First-principles data

1. interstitial Li near the interface of amorphous Al2O3 on amorphous InGa3Zn2O8, 0.6 Å into the amorphous Al2O3 from interface 2, bonded to 1 Al + 5 O at charge +1: r²SCAN (remark: one site in one model; shallow levels aren't counted) stable charge state across the a-InGa$_{3}$Zn$_{2}$O$_{8}$ band gap 1 e